DFT results

1. HgAl4As4S (R3m): PET-OMAD-S (machine-learned potential) minimum optical phonon frequency ω_min at the Γ point (imaginary modes negative) 24.79 1/cm
2. Ti7Ni6 (R-3m, No. 166): MEAM (force field) minimum optical phonon frequency ω_min at the Γ point (imaginary modes negative) 86.79 1/cm
3. Ca2Sb3AsP2 (P1, No. 1): PET-OMat-S (machine-learned potential) minimum optical phonon frequency ω_min at the Γ point (imaginary modes negative) 58.20 1/cm
4. HgMg4S5 (I-4, No. 82): PET-OMat-S+D3(BJ) (machine-learned potential) minimum optical phonon frequency ω_min at the Γ point (imaginary modes negative) 57.23 1/cm